Mo4S2TeSe5 (space group Pm) by DFT-LDA (remark: doubtful: it includes the strain energy of another functional's geometry) → energy of mixing from Mo2STe3 and Mo2SSe3 in the Pmn21 structure 8.508 meV/atom
Mo4S2Te5Se (space group No. 6) by PET-OMat-S (machine-learned potential) (remark: doubtful: it includes the strain energy of another functional's geometry) → energy of mixing from Mo2STe3 and Mo2SSe3 in the Pmn21 structure -2.474 meV/atom